Task: estimate the G₀W₀@HSE06 result for hausmannite (manganomanganic oxide).
Answer: smallest direct QP gap between same-spin bands from one-shot GW on HSE06 3.39 eV, CBM spin splitting ΔE_CBM (G₀W₀/HSE06) 0.00 eV, G0W0 quasiparticle band gap with an HSE06 starting point 3.36 eV and valence band edge spin splitting (HSE06+G0W0) 0.00 eV

Q: What does r2SCAN+rVV10 give for NiFe2O2F4 (C2/m)?
A: The calculated VBM–CBM gap is 1.12 eV.